Computed values

gas-phase dissociation RhCp(CO)(thf) → Rh(CO)(thf) + Cp, thf: tetrahydrofuran
functional: ωB97M-V//ωB97X-D3(BJ)
remark: not checked against measurements
bond strength (BDE, 0 K): 2.85 eV

the gas-phase dissociation AlMe2(NEt2) → AlMe(NEt2) + CH3
functional: CCSD(T)//ωB97X-D3(BJ)
remark: not checked against measurements
bond strength (BDE, 0 K): 3.58 eV

gas-phase dissociation V(NtBu)F3 → V(NtBu)F2 + F
functional: ωB97M-V//ωB97X-D3(BJ)
remark: not checked against measurements; the double hybrid and the other functionals disagree
bond strength (BDE, 0 K): 4.89 eV

the gas-phase dissociation V(NMe2)2 → V(NMe2) + NMe2
functional: CCSD(T)//ωB97X-D3(BJ)
remark: not checked against measurements
bond strength (BDE, 0 K): 3.50 eV

gas-phase dissociation GaBr3(OMe2) → GaBr2(OMe2) + Br
functional: CCSD(T)//ωB97X-D3(BJ)
remark: not checked against measurements
bond strength (BDE, 0 K): 3.81 eV

gas-phase dissociation LaEt2(OH) → LaEt2 + OH
functional: r2SCAN-D4//ωB97X-D3(BJ)
remark: not checked against measurements
bond strength (BDE, 0 K): 5.19 eV

gas-phase dissociation Cu(OH)(iPr-amd) → Cu(iPr-amd) + OH, iPr-amd: N,N'-diisopropylacetamidinato
functional: B2GP-PLYP-D3(BJ)//ωB97X-D3(BJ)
remark: not checked against measurements
bond strength (BDE, 0 K): 2.61 eV

gas-phase dissociation NbF5(PMe3) → NbF5 + PMe3
functional: PBE0-D3(BJ)//ωB97X-D3(BJ)
remark: not checked against measurements
bond strength (BDE, 0 K): 1.18 eV

gas-phase dissociation Mn(EtCp)(OH) → Mn(EtCp) + OH
functional: r2SCAN-D4//ωB97X-D3(BJ)
remark: not checked against measurements
bond strength (BDE, 0 K): 4.05 eV

the gas-phase dissociation Ti(MeCp)H3 → TiH3 + MeCp
functional: r2SCAN-D4//ωB97X-D3(BJ)
remark: not checked against measurements
bond strength (BDE, 0 K): 3.95 eV

gas-phase dissociation Se(NH2)(NEt2) → Se(NEt2) + NH2
functional: PBE0-D3(BJ)//ωB97X-D3(BJ)
remark: not checked against measurements
bond strength (BDE, 0 K): 2.12 eV

gas-phase dissociation Se(NH2)(NHtBu) → Se(NHtBu) + NH2
functional: PBE0-D3(BJ)//ωB97X-D3(BJ)
remark: not checked against measurements
bond strength (BDE, 0 K): 2.16 eV

gas-phase dissociation ScCl2(OtBu) → ScCl2 + OtBu
functional: ωB97M-V//ωB97X-D3(BJ)
remark: not checked against measurements; unsure, as CCSD(T) disagrees
bond strength (BDE, 0 K): 5.12 eV

gas-phase dissociation Pt(CO)2(NCMe) → Pt(CO)(NCMe) + CO, NCMe: acetonitrile
functional: CCSD(T)//ωB97X-D3(BJ)
remark: not checked against measurements
bond strength (BDE, 0 K): 0.53 eV

the gas-phase dissociation IrCp(CO)(thf) → Ir(CO)(thf) + Cp, thf: tetrahydrofuran
functional: ωB97M-V//ωB97X-D3(BJ)
remark: not checked against measurements
bond strength (BDE, 0 K): 2.88 eV

dissociation of bis(trimethylsilyl)amide from SiCl3(hmds) in the gas phase, hmds: bis(trimethylsilyl)amido
functional: B2GP-PLYP-D3(BJ)//ωB97X-D3(BJ)
remark: not checked against measurements
bond strength (BDE, 0 K): 4.91 eV

gas-phase dissociation SbH2(OtBu) → SbH(OtBu) + H
functional: PBE0-D3(BJ)//ωB97X-D3(BJ)
remark: not checked against measurements
bond strength (BDE, 0 K): 2.60 eV

gas-phase dissociation ZrCpBr2 → ZrBr2 + Cp
functional: CCSD(T)//ωB97X-D3(BJ)
remark: not checked against measurements
bond strength (BDE, 0 K): 4.94 eV

gas-phase dissociation Cr(CO)4(PMe3) → Cr(CO)4 + PMe3
functional: r2SCAN-D4//ωB97X-D3(BJ)
remark: not checked against measurements
bond strength (BDE, 0 K): 2.04 eV

the gas-phase dissociation S(NEtMe)2 → S(NEtMe) + NEtMe
functional: r2SCAN-D4//ωB97X-D3(BJ)
remark: not checked against measurements
bond strength (BDE, 0 K): 1.73 eV

Co(CF3)(CO)4(g) dissociating to Co(CO)4(g) and CF3(g)
functional: ωB97M-V//ωB97X-D3(BJ)
remark: not checked against measurements; the double hybrid and the other functionals disagree
bond strength (BDE, 0 K): 2.20 eV

Pt(CO)3(PH3)(g) dissociating to Pt(CO)2(PH3)(g) and CO(g)
functional: CCSD(T)//ωB97X-D3(BJ)
remark: not checked against measurements
bond strength (BDE, 0 K): 0.65 eV

gas-phase dissociation Ru(vtms)(CO)3 → Ru(CO)3 + SiMe3(vinyl), vtms: vinyltrimethylsilane
functional: PBE0-D3(BJ)//ωB97X-D3(BJ)
remark: not checked against measurements
bond strength (BDE, 0 K): 1.75 eV

gas-phase bond fission of TiF4(AsH3) yielding TiF3(AsH3) + F
functional: CCSD(T)//ωB97X-D3(BJ)
remark: not checked against measurements; some of this molecule's thresholds have a large triples correction
bond strength (BDE, 0 K): 5.60 eV

gas-phase dissociation BH(tBu)2 → BH(tBu) + tBu
functional: CCSD(T)//ωB97X-D3(BJ)
remark: not checked against measurements
bond strength (BDE, 0 K): 4.02 eV

gas-phase dissociation ScCl2(OSiMe3) → ScCl2 + OSiMe3
functional: PBE0-D3(BJ)//ωB97X-D3(BJ)
remark: not checked against measurements
bond strength (BDE, 0 K): 5.76 eV

gas-phase dissociation Sc(OH)(OiPr)2 → Sc(OH)(OiPr) + OiPr
functional: r2SCAN-D4//ωB97X-D3(BJ)
remark: not checked against measurements
bond strength (BDE, 0 K): 4.79 eV

gas-phase dissociation Pt(CO)2(thf) → Pt(CO)(thf) + CO, thf: tetrahydrofuran
functional: r2SCAN-D4//ωB97X-D3(BJ)
remark: not checked against measurements
bond strength (BDE, 0 K): 1.10 eV

gas-phase bond fission of WCl3Br2 yielding WCl2Br2 + Cl
functional: CCSD(T)//ωB97X-D3(BJ)
remark: not checked against measurements; some of this molecule's thresholds have a large triples correction
bond strength (BDE, 0 K): 2.68 eV

gas-phase dissociation Te(NEtMe)2 → Te(NEtMe) + NEtMe
functional: CCSD(T)//ωB97X-D3(BJ)
remark: not checked against measurements
bond strength (BDE, 0 K): 1.83 eV

the gas-phase dissociation CoCp(CO)(py) → CoCp(CO) + pyridine, py: pyridine
functional: B2GP-PLYP-D3(BJ)//ωB97X-D3(BJ)
remark: not checked against measurements; the double hybrid and the other functionals disagree; a ground state's spin is unsure; spin-contaminated
bond strength (BDE, 0 K): -0.05 eV

gas-phase dissociation CrCp(CO)2(NO) → CrCp(CO)2 + NO
functional: ωB97M-V//ωB97X-D3(BJ)
remark: not checked against measurements; far from the other functionals; the double hybrid and the other functionals disagree
bond strength (BDE, 0 K): 2.10 eV